thorium nitride fluoride (R-3m, no. 166) by r2SCAN meta-GGA → formation energy from the elements -3.14 eV per atom